Calculated properties

According to DFT-LDA, ZrTiSe4 in P2/m (biaxially strained by -3% in the (001) plane) has a density of states within about 0.2 eV of the Fermi level of 0.239 states/eV per atom, an energy relative to the unstrained cell of 12.87 meV/atom and a mean in-plane stress, positive in tension of -3.348 GPa.

According to DD-r2SCANH, vacancy-ordered double perovskite Rb2SeBr6 in Fm-3m (uniaxial [111] strain of -1.2%) has a calculated band gap of 3.4 eV.

At the DFT (PBEsol) level, Ca2PdZn2 in Immm shows a formation energy of -0.4 eV per atom.

At the r2SCAN+D3(BJ) level, Al2B4N3As3 in Amm2 shows a calculated band gap of 0.7 eV.

According to DFT (PBEsol), CoAs2O6 in P-31m has a calculated band gap of 0.2 eV.

According to PBEsol+DMFT, MnSn in C2/m has a calculated band gap of 0.0 eV.

According to MACE-MPA-0 (machine-learned potential), FeCoMn in Pnma (-1% uniaxial strain along [010]) has an energy relative to the unstrained cell of 1.059 meV/atom and a uniaxial stress, positive in tension of -3.216 GPa.

At the revTPSS level, WNbO4 in I41md shows a density of states within about 0.4 eV of the Fermi level of 0.330 states/eV per atom.

According to rSCAN, chalcopyrite CdSnP2 has a hole mass (harmonic mean over directions) of 0.154 m_e.

According to WC, YSc2Ga2N5 in R3m has a calculated band gap of 0.8 eV.

At the r2SCAN meta-GGA level, Eu2STe in P4/mmm shows a net magnetic moment of 3.5 μB per atom.

According to B3PW91, Zn3S2Se in P63mc (external pressure of 6 GPa) has a calculated smallest direct gap of 3.461 eV.